{"compound": "Mn2Pt3Cu", "space_group": "P4/mmm", "method": "HSEsol", "calculated energy gap [eV]": 0.00}
{"compound": "MgBe2Zn2Se5", "space_group": "R3m", "system": "on the lattice of MgBe2Zn2S5", "method": "DD-r2SCANH", "calculated energy gap [eV]": 3.56}
{"compound": "BiSb3Se4Te2", "space_group": "Pm", "method": "r2SCAN+D3(BJ)", "calculated energy gap [eV]": 0.60}
{"compound": "AuInGa2", "space_group": "P4/mmm", "system": "on the lattice of AuInSn2", "method": "rSCAN", "calculated energy gap [eV]": 0.00}